First-principles data

formula & case & functional & remark & core-level Sb 3d5/2 binding-energy shift (relative to Sb bonded to 3 O in gaseous Sb(OEt)3) [eV] \\
\hline
β-Si$_3$N$_4$(0001) slab terminated by 6.0 NH$_2$ and 6.0 NH per square nanometer of surface & Sb atom (in C4H10O2Sb; bonded to 2 O, and to N of the surface) of the adsorbed product of the step N-H* + Sb(OEt)3 → N-Sb(OEt)2* + EtOH, coverage 0.67 per nm² & PBEsol ΔSCF on r²SCAN+rVV10 geometries & not checked against measurements; the product may have lower forms; less sure, as electrons probably drifted into a level that the hole pulls down & -1.84 \\